Compound	Symmetry	System	Functional	Remark	Result
H_i defect in amorphous In-Ga-Zn oxide, cation ratio In:Ga:Zn = 10:1:1	-	average over sites	HSE06 (relaxed in HSE06)	a learned potential made the glass; not checked against measurements; some of its traps are shallow in r2SCAN, and may ionise in a larger cell	total energy of the O–H configuration with two electrons trapped nearby minus that of the hydride, both at charge -1 -0.39 eV
rutile SnO2	P42/mnm	Al on Sn's site next to a vacancy of O, charge +2, spin 1/2, about Cs symmetry, nucleus: Sn with 6 O at 2.02 to 2.24 Å, 2.24 Å from the atom with the most spin	DFT-HSE06	the isotropic part lacks core polarization	smallest-magnitude principal value of the ¹¹⁹Sn hyperfine tensor 90.3 MHz; ¹¹⁹Sn HFC tensor principal value (second largest in magnitude) 94.8 MHz; largest-magnitude principal value of the ¹¹⁹Sn hyperfine tensor 110 MHz
amorphous oxide with a metal composition of In:Ga:Zn = 1:3:6	-	metal atom (of those within 4 Å) whose 1s level changes most at an O vacancy (charge +2)	LAK on r2SCAN geometries	such values missed their lab check; a learned potential made the glass; some sites aren't minima in HSE06; some sites include a lasting rearrangement of the glass	average magnitude of C_Q(⁶⁷Zn) over 12 such Zn sites 46.5 MHz; smallest absolute ⁶⁷Zn NQCC (C_Q) of 12 sites with Zn in that position 12.8 MHz; ⁶⁷Zn C_Q magnitude (max of 12 Zn sites) 59.6 MHz; SD (1σ) of abs(C_Q) for ⁶⁷Zn over 12 Zn sites 15.1 MHz; size of the quadrupole coupling C_Q of ⁶⁷Zn (mean over the 9 sites where it's bonded to 3 O) 54.2 MHz; size of the quadrupole coupling C_Q of ⁶⁷Zn (mean over the 3 sites where it's bonded to 4 O) 23.4 MHz
unsupported 8-cation-layer ZrO$_{2}$ (001) slab cleaved from the monoclinic P21/c phase	-	O → 2 F substitution, 2 per 27 Å² on each side	LDA on r2SCAN+rVV10 geometries	not checked against measurements	surface energy (mean of both faces, relative to the crystal and free HF and H2O at 0 K) -1.04 J/m2; ΔE vs. bulk m-phase (P21/c) and free HF and H$_{2}$O at 0 K -218.0 meV per cation; ΔE per O → 2 F exchange vs. the bare slab (HF in, H$_{2}$O out, negative if favorable) -2.419 eV; absolute electrostatic potential energy difference between the vacuum regions on either side of the slab 0.00 eV
RP-phase Ca$_{2}$HfO$_{4}$	-	Pbca, epitaxial (001) film, biaxial strain 0%	DFT-PBEsol	not checked against measurements	strain energy relative to the unstrained cell 8.6 meV per formula unit; mean in-plane stress (positive for tension) 0.0 GPa
polar orthorhombic (Pca21) ZrO2 with Sc on 6.25% of the cation sites and compensating vacancies on 1.56% of the O sites	-	(001) film at 0% biaxial strain, one quasi-random Zr30Sc2O63 cell	DFT-r2SCAN	not checked against measurements	direction-averaged clamped-strain static permittivity 25.6; out-of-plane static relative permittivity of the film, strain-clamped 28.1; one third of the trace of the optical dielectric tensor 4.98; static dielectric constant for E ∥ a (long axis), clamped cell 21.6; static dielectric constant along b at fixed strain 27.1; static k value along the polar c axis at fixed strain 28.1
Ru	P63/mmc	free-standing 0.64 nm thick (0001) film, 3 atomic layers, with 7.9 H atoms/nm² adsorbed in an ordered layer on the top face	DFT-r2SCAN	-	perpendicular offset Δz of H above the highest-lying atom of the film 1.04 Å; closest contact distance from adsorbed hydrogen to any ruthenium atom 1.87 Å
model native oxide of W: a-WO$_{3}$, 4.1 OH nm⁻²	-	reaction O-H* + HfCp(OMe)3 → O-Hf(C5H5)(OMe)2* + MeOH (HfCp(OMe)3 = (cyclopentadienyl)trimethoxohafnium), 1.46 nm² periodic slab, gas held at 10 Pa	transition-state theory on ωB97M-V//r2SCAN+rVV10	r2SCAN+rVV10 missed its lab check on sticking probabilities; an upper limit; no saddle was found; one patch of a glass that a learned potential made	log10 of the reactive sticking probability at 250 °C 0.0
interstitial H in a-InGaZnO$_{4}$ at a reduced density of 4.75 g/cm³	-	sample #8 (168 atoms), Fermi level at the CBM, relative to ½H$_{2}$	DD-PBE0	a learned potential made the glass; the activation energy is too high, to judge by measurements	E$_{form}$,min + E$_{mig}$ (long-range), charge +1 1.20 eV
gaseous Ru(O2CH)3⁻	-	singlet, anion of: tris(formato)ruthenium	r2SCAN-D4//ωB97X-D3(BJ)	-	electronic energy difference (triplet minus singlet) 0.21 eV
gas-phase dissociative electron attachment e⁻ + MgH(OMe) → Mg(OMe) + H⁻	-	-	ωB97M-V//ωB97X-D3(BJ)	not checked against measurements	minimum energy thermochemically required for the reaction at 0 K 2.33 eV
dissociative electron capture by gaseous YOBr to give YBr⁻ and atomic oxygen	-	-	CCSD(T)//ωB97X-D3(BJ)	not checked against measurements	minimum energy thermochemically required for the reaction at 0 K 5.93 eV